First-principles data

With rev-vdW-DF2, we obtain for SiF$_{4}$ adsorbed on Si-terminated PtSi(011) (axes b < a < c) precovered with 10.1 Si per nm² (slab area 1.58 × 10⁻¹⁴ cm² per cell) (remark: this method missed its lab check on clean surfaces) a surface binding energy of the adsorbate, E$_{b}$ (negative if bound) of -0.24 eV and an adsorption energy penalty vs. the clean surface (positive = weaker binding) of -0.02 eV. With ωB97M-V//PBE0-D3(BJ), we obtain for the gas-phase reaction IrCl3 → IrCl2 + Cl (remark: not checked against measurements; spin-orbit coupling is treated only roughly) a molar reaction enthalpy at 298 K of 228.4 kJ/mol. With RPBE on rescaled rev-vdW-DF2 geometries, we obtain for a substitutional Mn atom in the top layer of Ru(10-11) (remark: the same calculation in rev-vdW-DF2 missed its lab check on pure metals) a Mn-for-Ru replacement energy relative to a single Mn atom in vacuum and solid Ru of -3.61 eV and an impurity segregation energy, E(this site) − E(same site type 4.4 Å deep) of -0.40 eV. Calculations on the aqueous oxidation of the Si-Si bond of SiH-Si at a corner of a ten-atom cage cut from silicon and capped with H, as on a (111) face (a cluster model of silicon) by ClO⁻ (3 further explicit waters, etchant at 1 mol/L, multistep oxidation) with ωB97M-V/SMD//B3LYP-D4 (remark: this method missed its lab check) yield a ΔE$_{elec}$ of the reactant complex vs. separated reactants of -28.6 kJ/mol, a ΔE‡_el (separated reactants → TS1, Si-O bond formation) of -24.1 kJ/mol, a ΔE$_{elec}$(IM), bond not yet cleaved, referenced to separated reactants of -28.5 kJ/mol, an electronic energy of the second transition state relative to the separated reactants (Si-O forms, Si-Si breaks and O-Cl breaks) of -3.5 kJ/mol and an electronic energy of the post-reaction complex with respect to the separated reactants of -486.3 kJ/mol. Calculations on one F atom captured by the B monovacancy in hexagonal ZrB$_{2}$ (space group P6/mmm, #191) (F coordination: 3 Zr + 4 B) with RPBE on rescaled r²SCAN geometries (remark: not checked against measurements) yield an E$_{b}$ of interstitial F to the vacancy (no ZPE, E$_{b}$ > 0 for attraction) of 3.29 eV and a vacancy trap binding energy for the fluorine interstitial (attraction positive, r2SCAN ZPVE included) of 3.30 eV. Calculations on the band of the O-H stretch of OH bonded to Hf and Zr (one mode per cell) at the reacting site after the step Zr-O-H* + Hf(NMe2)4 → Zr-O-Hf(NMe2)3* + HNMe2 (earlier: ZrCl4 binds at O-H and loses Cl as HCl, then H2O replaces the grafted group's Cl with OH, releasing HCl (three times)) on α-cristobalite SiO$_{2}$(101) surface with 4.9 single silanol groups per nm² (computational cell 1.6 nm² in area) with r²SCAN+rVV10 (remark: the product may have lower forms) yield a ⟨d⟩ of the stretching bonds of 0.960 Å and a Cartesian harmonic force constant k coupling the two atoms along their bond of 50.2 eV/Å². Calculations on Pd5 cluster on Pt(111) (lowest-energy structure found, unreacted with the surface) with DFT (PBEsol) (remark: the same calculation in r2SCAN+rVV10 missed its lab check) yield a per-atom dissociation energy of the supported cluster into isolated adatoms of 0.30 eV, an E_(N−1) + E$_{1}$ − E$_{N}$ (adsorbed clusters and isolated adatom) of 0.50 eV, an excess energy per atom relative to the bulk metal of 0.48 eV, a cluster binding energy per atom with respect to atoms in vacuum (> 0 if bound) of 3.97 eV and an E$_{frag}$ (3 + 2 atoms, fragments adsorbed) of 0.71 eV. Calculations on Zr_Mg-doped MgZnO$_{2}$ (Pmc21) at 6.25% site fraction, 1.3×10²¹ Zr/cm³ (atomically ordered alloy, neutral dopants on a regular lattice, r2SCAN cell of the dopant-free crystal, SOC off) with LAK on r²SCAN geometries (remark: not checked against measurements) yield a Fermi level position with respect to the conduction band edge (E$_{F}$ − E$_{c}$) of 1.508 eV.